According to AM05, ZnHgCd2S4 (P-4m2, no. 115) (fixed Cd2HgZnSe4 cell) has a calculated band gap of 0.44 eV.

At the Stillinger-Weber (force field) level, ordered Cd0.875Hg0.125Te (P3m1, no. 156) (remark: without LO-TO splitting) shows a highest zone-center phonon frequency of 203 cm-1.

At the GW (G₀W₀@HSE06) level, PbZrO3 (lead(II) zirconate) (R-3c, no. 167) (fixed BaZrO3 cell) shows a calculated smallest direct gap of 3.774 eV.

At the WC level, WNiF6 (R-3, no. 148) shows a net magnetic moment of 0.00 μB/atom.